Simulation summary

| Compound | System | Method | Remark | Result |
|---|---|---|---|---|
| amorphous ternary oxide containing indium and zinc in a mole ratio of 1 to 2 | O atom (bonded to 2 In and 2 Zn; 3.02 Å from the defect) at an O vacancy holding one H (charge +1; as H on metal; the missing O was bonded to 2 In and 2 Zn; nearest metals Zn at 2.0 Å, In at 2.1 Å, Zn at 2.1 Å, In at 2.5 Å and Zn at 2.9 Å) | DFT (r2SCAN) | such values missed their lab check; a learned potential made the glass; the sign means little, as η is near 1 | quadrupole coupling C_Q of ¹⁷O 2.79 MHz; field-gradient asymmetry η 0.99 |
| amorphous Ga-Zn oxide (Ga:Zn = 1:1) | O atom (bonded to 2 Ga and 2 Zn at 1.85 to 2.32 Å), defect-free, quenched sample 8 | r2SCAN with semicore states | such values missed their lab check; a learned potential made the glass | quadrupole coupling C_Q of ¹⁷O 4.67 MHz |
| a-In–Ga–Zn–O with cation ratio In:Ga:Zn = 1:4:1 | O atom (neighbours Ga at 1.79 Å (which has 3 O), Zn at 1.92 Å (4 O), In at 2.22 Å (6 O); 2.28 Å from the defect) at an O vacancy holding one H (charge +1; as H on metal; the missing O was bonded to 1 In, 1 Ga and 1 Zn; nearest metals Ga at 1.9 Å, In at 2.1 Å, Zn at 2.2 Å, Ga at 3.5 Å and Zn at 3.6 Å) | LAK on r2SCAN geometries | such values missed their lab check; a learned potential made the glass | quadrupole coupling C_Q of ¹⁷O 5.03 MHz; field-gradient asymmetry η 0.52 |
| amorphous ternary oxide containing gallium and zinc in a mole ratio of 5 to 1 | O atom (bonded to 2 Ga and 2 Zn; 3.66 Å from the defect) at an O vacancy (charge +2; the missing O was bonded to 2 Ga and 1 Zn; nearest metals Zn at 2.2 Å, Ga at 2.4 Å, Ga at 2.9 Å, Zn at 3.3 Å and Ga at 3.3 Å) | LAK on r2SCAN geometries | such values missed their lab check; a learned potential made the glass; includes a lasting rearrangement of the glass | quadrupole coupling C_Q of ¹⁷O -1.83 MHz |
| amorphous In-Ga oxide (In:Ga = 1:2) | O atom (bonded to 1 In and 3 Ga; 3.13 Å from the defect) at an O vacancy holding one H (charge +1; as H on metal; the missing O was bonded to 3 Ga; nearest metals Ga at 1.9 Å, Ga at 2.3 Å, Ga at 2.7 Å, Ga at 2.9 Å and Ga at 2.9 Å) | LAK on r2SCAN geometries | such values missed their lab check; a learned potential made the glass; the sign means little, as η is near 1 | quadrupole coupling C_Q of ¹⁷O -3.06 MHz |
| amorphous ternary oxide containing gallium and zinc in a mole ratio of 2 to 1 | O atom (neighbours Ga at 1.83 Å (which has 4 O), Ga at 1.88 Å (4 O), Ga at 1.94 Å (3 O); 3.88 Å from the defect) at an O vacancy holding one H (charge -1; as H on metal; the missing O was bonded to 2 Ga and 2 Zn; nearest metals Ga at 1.6 Å, Ga at 2.1 Å, Zn at 2.4 Å, Zn at 3.3 Å and Zn at 3.4 Å) | HSE06 on r2SCAN geometries | such values missed their lab check; a learned potential made the glass; metals trap two of the electrons; includes a lasting rearrangement of the glass | quadrupole coupling C_Q of ¹⁷O 5.85 MHz; field-gradient asymmetry η 0.16 |
| amorphous ternary oxide containing indium and gallium in a mole ratio of 1 to 5 | O atom (bonded to 1 In and 2 Ga; 3.45 Å from the defect) at an O vacancy (charge +2; the missing O was bonded to 3 Ga; nearest metals Ga at 2.1 Å, Ga at 2.5 Å, Ga at 2.8 Å, Ga at 3.1 Å and Ga at 3.2 Å) | LAK on r2SCAN geometries | such values missed their lab check; a learned potential made the glass; the sign means little, as η is near 1 | quadrupole coupling C_Q of ¹⁷O 4.89 MHz |
| a-In–Ga–Zn–O with cation ratio In:Ga:Zn = 3:2:1 | O atom (bonded to 2 In and 1 Ga; 2.82 Å from the defect) at interstitial H (charge -1; as H on metal; nearest metals Ga at 1.6 Å, Zn at 1.8 Å, Ga at 2.9 Å, Ga at 3.2 Å and In at 3.4 Å) | HSE06 on r2SCAN geometries | such values missed their lab check; a learned potential made the glass; usually not the lowest form at this charge | quadrupole coupling C_Q of ¹⁷O 6.03 MHz |
| amorphous In-Zn oxide (In:Zn = 1:5) | O atom (neighbours Zn at 2.07 Å (which has 3 O), Zn at 2.11 Å (5 O), Zn at 2.11 Å (4 O), Zn at 2.14 Å (4 O), In at 2.24 Å (6 O); 2.58 Å from the defect) at an O vacancy (charge 0; the missing O was bonded to 4 Zn; nearest metals Zn at 1.7 Å, Zn at 1.7 Å, Zn at 1.8 Å, Zn at 2.4 Å and Zn at 3.2 Å) | HSE06 on r2SCAN geometries | such values missed their lab check; a learned potential made the glass | quadrupole coupling C_Q of ¹⁷O -1.75 MHz; field-gradient asymmetry η 0.64 |
| a-In–Ga–Zn–O with cation ratio In:Ga:Zn = 1:2:1 | O atom (bonded to 1 In, 2 Ga and 1 Zn; 3.01 Å from the defect) at an O vacancy holding one H (charge -1; as H on metal; the missing O was bonded to 1 In and 2 Ga; nearest metals Ga at 1.9 Å, Ga at 1.9 Å, Zn at 3.0 Å, Ga at 3.1 Å and Ga at 3.2 Å) | HSE06 on r2SCAN geometries | such values missed their lab check; a learned potential made the glass; it may ionize in a larger cell; metals trap two of the electrons, and in HSE06 such forms are almost never as stable as charge +1; includes a lasting rearrangement of the glass | quadrupole coupling C_Q of ¹⁷O -2.56 MHz |
| a-In–Ga–Zn–O with cation ratio In:Ga:Zn = 1:1:2 | O atom (bonded to 1 In, 1 Ga and 1 Zn; 3.25 Å from the defect) at interstitial H (charge -1; as a hydroxyl; nearest metals Ga at 2.3 Å, Zn at 2.4 Å, In at 3.0 Å, Ga at 3.1 Å and In at 3.1 Å) | DFT (r2SCAN) | such values missed their lab check; a learned potential made the glass; it may ionize in a larger cell; metals trap two of the electrons, and in HSE06 such forms are almost never as stable as charge +1 | quadrupole coupling C_Q of ¹⁷O 4.32 MHz; field-gradient asymmetry η 0.28 |
| amorphous Ga-Zn oxide (Ga:Zn = 1:5) | O atom (bonded to 3 Zn; 3.37 Å from the defect) at interstitial H (charge +1; as a hydroxyl; nearest metals Zn at 2.3 Å, Zn at 2.3 Å, Zn at 2.5 Å, Zn at 2.6 Å and Zn at 2.6 Å) | DFT (r2SCAN) | such values missed their lab check; a learned potential made the glass | quadrupole coupling C_Q of ¹⁷O 4.44 MHz; field-gradient asymmetry η 0.40 |
| a-In–Ga–Zn–O with cation ratio In:Ga:Zn = 2:3:1 | O atom (bonded to 3 In; 3.32 Å from the defect) at an O vacancy with one H 2.5 Å away (charge -1; as H on metal; the missing O was bonded to 2 In, 1 Ga and 1 Zn; the metals nearest to the vacant site are In at 1.6 Å, Ga at 1.7 Å, Zn at 2.3 Å, In at 2.6 Å and In at 3.5 Å) | DFT (r2SCAN) | such values missed their lab check; a learned potential made the glass; metals trap two of the electrons, and in HSE06 such forms are almost never as stable as charge +1 | quadrupole coupling C_Q of ¹⁷O 4.72 MHz; field-gradient asymmetry η 0.39 |
| amorphous In-Ga oxide (In:Ga = 2:1) | O atom (bonded to 4 In; 3.18 Å from the defect) at an O vacancy with one H 2.6 Å away (charge -1; as H on metal; the missing O was bonded to 2 In and 1 Ga; the metals nearest to the vacant site are In at 1.4 Å, In at 1.9 Å, Ga at 2.2 Å, In at 3.4 Å and In at 3.4 Å) | DFT (r2SCAN) | such values missed their lab check; a learned potential made the glass; metals trap two of the electrons, and in HSE06 such forms are almost never as stable as charge +1 | quadrupole coupling C_Q of ¹⁷O 1.84 MHz; field-gradient asymmetry η 0.53 |
| amorphous In-Ga-Zn oxide (In:Ga:Zn = 3:1:1) | O atom (bonded to 1 In, 1 Ga and 1 Zn; 3.48 Å from the defect) at interstitial H (charge -1; as a hydroxyl; nearest metals Zn at 2.5 Å, In at 2.6 Å, In at 2.6 Å, Ga at 2.6 Å and In at 2.9 Å) | DFT (r2SCAN) | such values missed their lab check; a learned potential made the glass; metals trap two of the electrons, and in HSE06 such forms are almost never as stable as charge +1; includes a lasting rearrangement of the glass | quadrupole coupling C_Q of ¹⁷O 4.36 MHz; field-gradient asymmetry η 0.83 |